Q: What does HSE give for Bi$_{3}$AgBa$_{4}$O$_{12}$ (Im-3m)?
A: The theoretical E$_{gap}$ is 0.00 eV.